Within PET-OMat-S (machine-learned potential), tetragonal Ba4Mg8SnBiAs6 (space group I-42m) (remark: without LO-TO splitting) is found to have a top optical phonon of 257 cm⁻¹.
tetragonal PtRh4 (space group I4/m) was studied in SevenNet-0 (machine-learned potential) (remark: without LO-TO splitting), where its top optical phonon equals 177 cm⁻¹.
K2PdF3Cl (space group Amm2) was studied in WC (remark: without LO-TO splitting), where its top optical phonon equals 523 cm⁻¹.
monoclinic Fe4Pt3Ni (space group C2/m) was studied in PET-OMat-S (machine-learned potential) (remark: without LO-TO splitting), where its top optical phonon equals 238 cm⁻¹.
Pb2Mg6Se4Te3S (space group Fmm2) was studied in PET-OMat-S (machine-learned potential) (remark: without LO-TO splitting), where its top optical phonon equals 331 cm⁻¹.
Within PET-OMAD-S (machine-learned potential), orthorhombic Nb3C2N (space group Immm) (remark: without LO-TO splitting) is found to have a top optical phonon of 637 cm⁻¹.
Within LDA, orthorhombic VIrCoNi (space group Pmmm) (remark: without LO-TO splitting) is found to have a top optical phonon of 262 cm⁻¹.
trigonal Cd5ZnS4Te2 (space group P3m1) was studied in Stillinger-Weber (force field) (remark: without LO-TO splitting), where its top optical phonon equals 437 cm⁻¹.
Within r²SCAN, hexagonal Ta4Al23 (space group P63/mmc) (on the lattice of V4Al23) (remark: without LO-TO splitting) is found to have a top optical phonon of 491 cm⁻¹.
Within r2SCAN+D3(BJ)-ATM, C4H10N4Se2 (space group P21/c) (remark: without LO-TO splitting) is found to have a top optical phonon of 3545 cm⁻¹.
Within PET-MAD-S 1.6 (machine-learned potential), tetragonal FrLiHgSe2 (space group I-4m2) (remark: without LO-TO splitting) is found to have a top optical phonon of 268 cm⁻¹.
Within PET-OMAD-S (machine-learned potential), rhombohedral Sc2In2C (space group R-3m) (remark: without LO-TO splitting) is found to have a top optical phonon of 508 cm⁻¹.
Within MACE-MPA-0 (machine-learned potential), rhombohedral ordered Na0.5Li0.5SnCl3 (space group R3) (remark: without LO-TO splitting) is found to have a top optical phonon of 248 cm⁻¹.
Within PET-OMat-S (machine-learned potential), AuCuZn2 (space group Pmmn) (-2.4% biaxial strain in the (001) plane, other dimensions held) (remark: without LO-TO splitting) is found to have a top optical phonon of 223 cm⁻¹.
Within PBEsol, hexagonal Hf2TaB6 (space group P6/mmm) (remark: without LO-TO splitting) is found to have a top optical phonon of 837 cm⁻¹.
tetragonal BaPbRhGe2 (space group I4mm) was studied in PBEsol (remark: without LO-TO splitting), where its top optical phonon equals 219 cm⁻¹.